Calculated properties

PBEsol predicts that substitutional Sb on the Te site (site 3 of 4) in Cd$_3$SeTe$_2$ [Cm, #8] (1 of 12 replaced) has an energy of substitution of 1.59 eV. rev-vdW-DF2 gives Ta substituting for Hf (site 2 of 2) in HfAs [R3m] (1 in 14) (remark: doubtful: it includes the strain energy of another functional's geometry) an energy of substitution of 1.65 eV. optB88-vdW predicts that substitutional Cd on the Sc site (4-fold site) in CaMgSc$_4$O$_8$ [R3m, #160] (1 of 16 replaced) (remark: doubtful: it includes the strain energy of another functional's geometry) has an energy of substitution of 7.63 eV. r2SCAN predicts that substitutional Pb on the Sn site (site 2 of 2) in SnGeO$_4$ [Pmmm, #47] (1 of 6 replaced) has an energy of substitution of 3.41 eV. HSE06 gives substitutional Ge on the Sn site in K$_2$PbSn$_2$Se$_4$ [C2/m, #12] (1 of 12 replaced) (remark: doubtful: it includes the strain energy of another functional's geometry) an energy of substitution of 0.35 eV. r2SCAN predicts that substitutional Cd on the Li site in LiBeSb [Cmc2$_1$, #36] (1 of 8 replaced) has an energy of substitution of 2.64 eV. r2SCAN predicts that substitutional Sb on the Al site in Fe$_3$Al [Fm-3m, #225] (1 of 8 replaced) has an energy of substitution of 1.21 eV. r2SCAN gives substitutional Cd on the In site in InGa$_3$N$_4$ [R3m, #160] (1 of 4 replaced) an energy of substitution of 2.16 eV.